DFT results

Formula & Space group & Functional & Remark & Energy of mixing ΔE$_{mix}$ (reference states: Al$_{3}$As$_{2}$Sb and Al$_{3}$P$_{2}$Sb, both in space group I$\bar{4}$m2) [meV atom⁻¹] \\
\hline
Al$_{3}$AsPSb & C222$_{1}$, #20 & PBE0 & doubtful: it includes the strain energy of another functional's geometry & 0.504 \\